crystal; system; method; remark; result
initially bare monoclinic ZrO2(-111), then modified (O replaced by 2 F: 0.8 per nm²); recoil ejection of F from the surface, kick along the outward normal to the F atom, which has 2 F-Zr bonds to the surface and lies 0.18 Å below the highest atom, 1.33 nm² cell at 0 K, one trajectory after a recoil of 8.194 eV; r2SCAN molecular dynamics; the fragment may still share charge with the slab where its flight was stopped; "local magnetic moment in the atomic spheres of the F at 6.01 fs 0.00 μ_B; local magnetic moment in the atomic spheres of the F at 12.57 fs 0.00 μ_B; local magnetic moment in the atomic spheres of the F at 18.66 fs 0.00 μ_B; local magnetic moment in the atomic spheres of the F at 26.87 fs 0.00 μ_B; local magnetic moment in the atomic spheres of the F at 36.12 fs 0.00 μ_B; local magnetic moment in the atomic spheres of the F at 44.61 fs 0.00 μ_B"
aminated monoclinic HfO2(001), with 3.8 bridging NH2 and 3.8 bridging OH per nm², then modified (added HF: 5.7 per nm²); recoil ejection of F from the surface, kick along the outward normal to the F atom, which has 1 F-Hf bond to the surface and lies 2.32 Å below the highest atom, 1.06 nm² cell at 0 K, one trajectory after a recoil of 8.616 eV; r2SCAN molecular dynamics; the fragment may still share charge with the slab where its flight was stopped; "local magnetic moment in the atomic spheres of the F at 47.23 fs 0.00 μ_B; local magnetic moment in the atomic spheres of the F at 54.31 fs 0.00 μ_B; local magnetic moment in the atomic spheres of the F at 63.16 fs 0.11 μ_B; local magnetic moment in the atomic spheres of the F at 70.66 fs 0.15 μ_B; local magnetic moment in the atomic spheres of the F at 79.66 fs 0.20 μ_B"
monolayer of MoS₂ to which 1.4 F per nm² have been added; recoil ejection of F from the surface, 1.40 nm² slab at 0 K, outermost F with 1 bond to substrate S, launched at 2.715 eV along the outward normal, single run; r2SCAN molecular dynamics; -; "local magnetic moment in the atomic spheres of the F at 10.26 fs 0.00 μ_B; local magnetic moment in the atomic spheres of the F at 23.44 fs 0.00 μ_B; local magnetic moment in the atomic spheres of the F at 40.62 fs 0.49 μ_B; local magnetic moment in the atomic spheres of the F at 60.23 fs 0.63 μ_B; local magnetic moment in the atomic spheres of the F at 79.84 fs 0.66 μ_B"
H-terminated Si(111) (one H per surface Si) after addition of 5.2 HF per nm²; recoil ejection of F from the surface, 1.15 nm² slab at 0 K, outermost F with 1 bond to substrate Si, launched at 8.741 eV along the outward normal, single run; r2SCAN molecular dynamics; -; local magnetic moment in the atomic spheres of the F at 71.68 fs 0.57 μ_B
initially bare Ge(100), with buckled dimers (p(2×2)), then modified (added F: 12.5 per nm²); recoil ejection of F from the surface, kick along the outward normal to the F atom, which has 1 F-Ge bond to the surface and is outermost, 1.28 nm² cell at 0 K, one trajectory after a recoil of 5.395 eV; r2SCAN molecular dynamics; -; "local magnetic moment in the atomic spheres of the F at 7.74 fs 0.00 μ_B; local magnetic moment in the atomic spheres of the F at 17.82 fs 0.00 μ_B; local magnetic moment in the atomic spheres of the F at 31.9 fs 0.54 μ_B; local magnetic moment in the atomic spheres of the F at 47.17 fs 0.60 μ_B; local magnetic moment in the atomic spheres of the F at 70.05 fs 0.64 μ_B"